DFT results

a Ga dangling bond (backed by three As) near the interface of HfO2 on GaAs(110), 1.0 Å into the GaAs from interface 1, the upper (110) face of GaAs against HfO2, total charge 0, reaction: Ga• + H2 → Ga-H + H; r2SCAN+rVV10 (remark: one path at one site in one model; the H2 is bound to the site; the released atom ends up bonded, not free; the products have a lower arrangement; not checked against measurements); ΔEFS vs. DB⁰ + H2(g) 0.53 eV
an N dangling bond (backed by three Ga) near the interface of Al2O3 on GaN(0001), 1.1 Å into the GaN from interface 2, the N face, (000-1), of GaN against Al2O3, total charge 0, reaction: N• + H2 → N-H + H; RPBE (remark: one path at one site in one model; the released atom ends up bonded, not free; not checked against measurements); ΔEFS vs. DB⁰ + H2(g) 0.26 eV; asymptotic reaction energy (separated reactants to separated products) -0.02 eV
Si dangling bond (three O back bonds) near the SiO2/Si(001) interface (model 2), 2.6 Å into the amorphous SiO2 from interface 1, total charge 0, reaction: Si• + H2 → Si-H + H; HISS (remark: one path at one site in one model; the products have a lower arrangement; the same calculation in HSE06 missed its lab check); ΔEFS vs. DB⁰ + H2(g) 0.35 eV
dangling bond of N3≡Si• type near the Si3N4 interface with both polar faces of GaN, 1.0 Å into the amorphous Si3N4 from interface 2, the N face, (000-1), of GaN against Si3N4, total charge 0, reaction: Si• + H2 → Si-H + H; r2SCAN (remark: one path at one site in one model; the products have a lower arrangement; not checked against measurements); ΔEFS vs. DB⁰ + H2(g) 0.55 eV